Calculated properties

Pd3Ag (I4/mmm), (100) surface, t_film = 3.9 Å; DFT-PBE; mean density of states in a window of roughly ±0.2 eV centred on E_F: 1.376 states/eV per atom
Au, (001) surface, t_film = 12.4 Å; DFT-r2SCAN; mean density of states in a window of roughly ±0.2 eV centred on E_F: 0.252 states/eV per atom
W, (110) surface, t_film = 9.0 Å; DFT-PBEsol; mean density of states in a window of roughly ±0.2 eV centred on E_F: 0.701 states/eV per atom
YGaPb (P-62m), (10-10) surface, 6.6 Å film; DFT-PBEsol (remark: doubtful); mean density of states in a window of roughly ±0.2 eV centred on E_F: 0.622 states/eV per atom